Computed values

## Ba2Ag4Zn3Sn (P-4m2, tetragonal)
r²SCAN results
energy width ΔE of the hyperbolic window: 0.00 eV
average interband ε₂ between 800 and 2500 nm: 46

## Sc2Ni6Al (P-3m1, trigonal)
r²SCAN results
real relative permittivity (n² − k²) at 633 nm: -6.8
Im(ε) at 633 nm: 23

## K2LiInMo3O12 (P2_1, monoclinic)
r2SCAN shifted to the HSE06 gap results
threshold energy for direct absorption of 1 per micrometer: 5.38 eV
calculated E_onset − Eg: 0.08 eV
threshold energy for direct absorption of 10 per micrometer: 5.67 eV
linear absorption coefficient (direct transitions, 589 nm): 0.00 per μm
ideal solar conversion efficiency of a 0.5 micron thick PV cell without phonon-assisted absorption: 0.0 %

## ScZrAsP (P4/mmm)
r²SCAN results
nearest-neighbour Sc–As distance: 2.68 angstrom
nearest-neighbour Zr–P distance: 2.68 angstrom

## Co3CdN (Pm-3m)
r²SCAN results
m(Co): 1.25 μB
m(Cd): -0.06 μB
m(N): 0.12 μB

## LaYPt4 (F-43m, cubic)
r²SCAN results
⟨V_Bader⟩(La): 19.5 Å³
⟨V_Bader⟩(Y): 14.9 Å³
⟨V_Bader⟩(Pt): 20.4 Å³

## Ba2FeUO6 (Fm-3m, cubic)
r2SCAN+U results
⟨V_Bader⟩(Ba): 22.4 Å³
⟨V_Bader⟩(Fe): 7.7 Å³
⟨V_Bader⟩(U): 14.6 Å³
⟨V_Bader⟩(O): 13.4 Å³

## Au8In2Al (C2/m, monoclinic)
r²SCAN results
E_f: -0.17 eV atom⁻¹